{"compound": "SnGe7SSe5Te2", "space_group": "Pm", "method": "rev-vdW-DF2", "theoretical density [g cm⁻³]": 5.475, "average distance from each atom to its closest neighbor [Å]": 2.602, "lattice constant a [Å]": 8.750, "cell parameter along the b axis [Å]": 3.998, "unit-cell edge length c [Å]": 12.11, "lattice angle β of the conventional cell [deg]": 110.5}
{"compound": "TiNbP2(100)", "space_group": "Imm2", "system": "film 9.9 angstroms in thickness", "method": "DFT-PBE", "electronic density of states near the Fermi level (within about 0.2 eV) [states/eV per atom]": 0.828}
{"compound": "rutile (TiO2)", "system": "(100)-oriented surface, film 6.9 angstroms in thickness", "method": "DFT-PBEsol", "average distance from each atom to its closest neighbor [Å]": 1.867, "vertical distance between the film's topmost and bottommost nuclei [Å]": 6.458, "shortest interatomic distance [Å]": 1.840}
{"compound": "CdCuGe(010)", "space_group": "Ima2", "system": "film 12.7 angstroms in thickness", "method": "DFT-PBEsol", "surface energy σ [J/m^2]": 0.78}
{"compound": "GeSi2N4", "space_group": "Cc", "system": "C_N (site 2 of 4), 6.25% C substitution", "method": "DFT-PBE", "lattice constant a [Å]": 6.597, "cell parameter along the b axis [Å]": 9.480, "unit-cell edge length c [Å]": 5.686, "mean dopant–neighbour distance over the 3 closest atoms [Å]": 1.859, "atomic volume change ΔΩ/Ω_0 [%]": 1.129}
{"compound": "cubic Li3Bi", "system": "neutral V_Bi, 32-atom supercell", "method": "DFT-r2SCAN", "net spin magnetic moment per cell [μ_B]": 0.998, "largest local spin magnetic moment μ_spin [μ_B]": 0.021}
{"compound": "BiSbSe3", "system": "neutral V_Se (next to 3 Bi and 3 Sb) in a sheet, 35-atom supercell", "method": "revTPSS", "remark": "doubtful", "E_vac − E_CBM [eV]": 4.70}
{"compound": "Pt6ZnAl", "space_group": "P4/mmm", "method": "DFT-PBEsol", "lattice constant a [Å]": 3.879, "unit-cell edge length c [Å]": 7.726}
{"compound": "HfPtSe2Te2", "space_group": "P3m1", "system": "Sb_Te (next to 3 Pt), 1 out of 8", "method": "optB88-vdW", "electronic density of states near the Fermi level (within about 0.4 eV) [states/eV per atom]": 0.286}
{"compound": "In2GaAs3", "system": "film with its surfaces parallel to the (11-20) planes, approx. thickness: 11 Å, orientation: {110} (parent cubic basis)", "method": "optB86b-vdW", "ionization energy [eV]": 5.01}
{"compound": "W3MoO12", "space_group": "P4", "system": "Nb_W (site 1 of 3), 1 out of 6", "method": "DFT-PBEsol", "computed energy gap between occupied and unoccupied states [eV]": 0.000}
{"compound": "Cs2SnI6", "space_group": "Fm-3m", "system": "(111) surface, 20.9 Å film", "method": "DFT-PBE", "computed smallest direct gap [eV]": 0.396}